DFT results

compound  space group  system  functional  remark  result
MnCo5Sb  P4/mmm  -  DFT-r2SCAN  doubtful: it relaxed to a cell whose proportions differ from the given one's by over 8%  minimum optical phonon frequency ω_min at the Γ point (imaginary modes negative) 92.91 cm⁻¹
CdZn₂SeS₂  Cc  -  DFT-HSE06  -  E_form -0.9 eV per atom
W₄Ru  I4/mmm  -  MACE-MPA-0 (machine-learned potential)  -  polycrystalline shear modulus in the Voigt-Reuss-Hill approximation 94.50 GPa; Young's modulus (Voigt–Reuss–Hill average) 256.3 GPa; elastic modulus C11 369.2 GPa; elastic modulus C12 262.6 GPa; elastic modulus C13 249.9 GPa; elastic modulus C33 408.8 GPa
Rb₅NaH₆  P6̄2m  -  DFT-PBEsol  -  V/N 23 Å³/atom
In₆N₃S₂O  C2/m  -  DFT-r2SCAN  -  mean distance d_avg of the 6 nearest atoms from the In site 2.530 Å
CoPd3Ni4  P4/mmm  -  EAM (force field)  -  elastic modulus C44 80.29 GPa; νH 0.350; longitudinal wave speed cL in a polycrystal 4.686 km s⁻¹; vt (polycrystal) 2.248 km s⁻¹; θD from elastic constants 323.3 K
Ge6SiO8  F-43m  -  MS-B86bl  -  V/N 17 Å³/atom
HfMnAu₄  P4/mmm  at p = 8 GPa  MS-B86bl  -  magnetization M 0.7 Bohr magnetons per atom